NaMnO4 (P2_1/c, no. 14), neutral vacant O site (site 4 of 4), 24-atom cell, chemical potentials of the pure elements | MS-B86bl (remark: doubtful: it includes the strain energy of another functional's geometry) | formation energy: 0.89 eV
Mo4SSe5Te2 (P3m1, no. 156), neutral vacant Mo site (site 3 of 4), 36-atom cell, chemical potentials of the pure elements | SCAN+rVV10 (remark: doubtful: it includes the strain energy of another functional's geometry) | formation energy: 5.47 eV
YAgPd6O8 (Pm-3), neutral O vacancy, 32-atom cell, from the pure elements | r²SCAN | formation energy: 2.90 eV
CePtAl4Ge2 (R-3m), neutral Al interstitial, 32-atom cell, from the pure elements | GGA-PBEsol | formation energy: 0.88 eV
Sc4InGa3N8 (P3m1, no. 156), neutral vacant N site (site 8 of 8), 48-atom cell, chemical potentials of the pure elements | r2SCAN+rVV10 | formation energy: 3.56 eV
BiCrF6 (R-3), neutral Li interstitial, 32-atom cell, from the pure elements | r2SCAN+rVV10 | formation energy: -1.50 eV
FeNiSb6 (C2/m), neutral Sb vacancy (site 4 of 4), 32-atom cell, from the pure elements | GGA-PBEsol | formation energy: 2.91 eV
LaAuOS (Cmme, no. 67), neutral vacant La site, 32-atom cell, chemical potentials of the pure elements | HSE06 (remark: doubtful: it includes the strain energy of another functional's geometry) | formation energy: 11.50 eV
Pb2SeTe (I41/amd), neutral Pb vacancy, 32-atom cell, from the pure elements | r2SCAN+rVV10 (remark: doubtful) | formation energy: 2.26 eV
HfPt6Cu (P4/mmm, no. 123), neutral Pt on the Cu site, 32-atom cell, chemical potentials of the pure elements | GGA-PBEsol | formation energy: 0.58 eV
Ca2Au3Zn6 (P31m, no. 157), neutral vacant Zn site (7-fold site), 33-atom cell, chemical potentials of the pure elements | HSE06 (remark: doubtful: it includes the strain energy of another functional's geometry) | formation energy: 1.12 eV
AgHg2I5 (P1), neutral Hg-on-I antisite (site 4 of 5), 32-atom cell, from the pure elements | optB88-vdW (remark: doubtful: it includes the strain energy of another functional's geometry) | formation energy: 2.18 eV